Simulation summary

TPSS predicts that NbTiMo4 [Cmm2, No. 35] has a calculated energy band gap of 0.00 eV.
PET-MAD-S 1.6 (machine-learned potential) gives CaSc2ZrO6 [R3, No. 146] (at 7.5 gigapascals) an atomic volume of 11.9 Å³ per atom.
TM gives KYSeS [C2/m, No. 12] a directional harmonic mean hole mass ⟨1/mh*⟩⁻¹ of 0.516 m₀ and a mixing enthalpy with respect to P-3m1 KYS2 and P-3m1 KYSe2 of 5.783 meV/atom.
PBEsol gives YAuSO [Cm] (remark: doubtful) an average nearest-neighbor distance ⟨dNN⟩ of 2.148 Å, an avg. NN distance (O) of 2.041 Å and an avg. NN distance (S) of 2.238 Å.
HSE06 gives TiPdCuIn [F-43m, No. 216] (remark: without LO-TO splitting) a highest phonon wavenumber at q = 0 (without LO–TO splitting) of 209 1/cm.
PET-OMat-S (machine-learned potential) predicts that Pd2SiGe2 [Cm] has an isotropic shear modulus μ (Hill approximation) of 21.13 GPa, a Hill-averaged Young's modulus of 59.06 GPa, a ν (Hill average) of 0.398, a polycrystalline longitudinal elastic wave velocity vl of 4.194 km/s, a transverse sound velocity vt of the polycrystalline aggregate of 1.729 km/s and a θD^el of 221.7 K.
PBEsol gives Nb2TaRh [P4/mmm, No. 123] a bulk resistivity × MFP, directional mean of 8.303 10⁻¹⁶ Ω m², a product of resistivity and electron mean free path in the ab plane of 7.656 10⁻¹⁶ Ω m², a bulk resistivity × MFP, c direction of 9.991 10⁻¹⁶ Ω m² and a ν (Hill average) of 0.392.
PBEsol+D3(BJ) predicts that Cu2ZnSiS4 [Pmn21, No. 31] has a calculated Eg (direct) of 1.341 eV. When it is measured, the smallest direct gap is 3.48 eV (wurtz-stannite, single crystal, E parallel to c, extrapolated to 0 K, piezoreflectance).
r2SCAN+D3(BJ) predicts that KAg2PO3S [Cm, No. 8] has an electron band mass of 0.34 m₀.
PBEsol gives Cd2Nb2S7 [C2/m, No. 12] an electron band mass of 0.39 m₀.
optB88-vdW predicts that CaZnGe [P63/mmc, No. 194] has an atomic volume of 21.7 Å³ per atom.
r2SCAN+D3(BJ)-ATM gives NaTi2BiO6 [R3, No. 146] an atomic volume of 11.6 Å³ per atom.